Simulation summary

Si(100)(2×1)-H, one H atop each dimer atom, etch step (*Ge)2(*SiH)SiH + H2O2(g) → (*Ge)(*SiH)SiH(OH) + *Ge(OH) (H2O2 breaking the Si-Ge back bond; Ge in place of two of the site's Si neighbours), 1.18 nm² cell; HSE06-D3(BJ)//r²SCAN+rVV10 (remark: not checked against measurements); adsorption energy before reaction (negative if bound): -0.26 eV; energy of the product relative to the separated reactants: -3.29 eV; product energy relative to the isolated reactants, at the most favourable site found: -3.54 eV
amorphous SiO2 carrying 2.1 O-bound trimethylsilyl groups and 2.1 OH on each square nanometer, etch step (*O)3Si(OH) + HF(g) → (*O)2SiF(OH) + *OH (HF breaking the Si-O back bond), at the Si that starts bonded to O at 1.60, O at 1.61, O at 1.62 and O at 1.65 Å, whose 1.60 Å bond breaks, 1.45 nm² cell; rev-vdW-DF2//r²SCAN+rVV10 (remark: not checked against measurements; one patch of a glass that a learned potential made; one site of one small amorphous model); reactant adsorption energy (negative if bound): -0.44 eV; energy change on forming the product from the separated reactants: 0.55 eV; relative energy of the product at the best site found (separated reactants as zero): -0.61 eV
otherwise H-covered Si(110), reaction Si2H6(g) → Si2H5* + H* (dissociative adsorption; Si2H5 goes to the Ge atom and H to the Si atom) at two bonded surface atoms (bare Si and bare Ge), 1.25 nm² cell; HSE06-D3(BJ)//r²SCAN+rVV10 with a CCSD(T) cluster correction (remark: not checked against measurements); adsorption energy before reaction (negative if bound): -0.47 eV; E(product) − E(separated reactants): -2.24 eV
4H-polytype SiC(11-20) otherwise covered by H, reaction SiH2Cl2(g) → SiHCl2* + H* (dissociative adsorption; SiHCl2 goes to the C atom and H to the Si atom) at two bonded surface atoms (bare Si and bare C), 1.07 nm² cell; RPBE//r²SCAN+rVV10 (remark: not checked against measurements); adsorption energy before reaction (negative if bound): 0.22 eV; E(product) − E(separated reactants): -1.33 eV
otherwise clean GaN(10-10), reaction N2H4(g) + H* → N2H3* + H2(g) (exchange with a surface group; the molecule's H atom bonds to the surface group's H atom, and the rest of the molecule stays on the surface) at a surface Ga atom, 1.32 nm² cell; HSE06-D3(BJ)//r²SCAN+rVV10 (remark: not checked against measurements); adsorption energy before reaction (negative if bound): -2.13 eV; reaction energy after desorption of the gaseous product, relative to the separated reactants: -1.11 eV; reaction energy to the adsorbed product state, referenced to the separated reactants, before desorption: -1.28 eV; desorption energy of the gaseous product: 0.18 eV
Ru(0001), with a quarter layer of O in hcp hollows (2×2), etch step HBr(g) → Br (on 1 Ru) + H (on 1 O) (HBr splitting its H-Br bond, starting over Ru and O), 1.01 nm² cell; rev-vdW-DF2//r²SCAN+rVV10 (remark: not checked against measurements); adsorption energy before reaction (negative if bound): -0.70 eV; energy of the product relative to the separated reactants: -1.28 eV
YF3 (010) surface, ligand transfer F* + Hacac → acac* + HF, which hands acac to a top Y atom (originally bonded to 8 F), 1.66 nm² cell; r²SCAN+rVV10 (remark: not checked against measurements); adsorption energy before reaction (negative if bound): -1.37 eV; ΔEr from isolated reactants to desorbed products: -0.03 eV; reaction energy to the adsorbed products, referenced to the separated reactants, excluding desorption: -0.96 eV; product desorption energy: 0.93 eV
hydroxylated wurtzite ZnO(0001) with 5.6 bridging OH/nm², reaction O-H* + Hf(NMe2)4 → O-Hf(NMe2)3* + HNMe2 (first ligand exchange), 1.08 nm² cell; HSE06-D3(BJ)//r²SCAN+rVV10 (remark: not checked against measurements; the polar slab has an unscreened field); adsorption energy before reaction (negative if bound): -3.01 eV; reaction energy after desorption of the gaseous product, relative to the separated reactants: -3.11 eV; reaction energy to the adsorbed product state, referenced to the separated reactants, before desorption: -3.48 eV; desorption energy of the gaseous product: 0.37 eV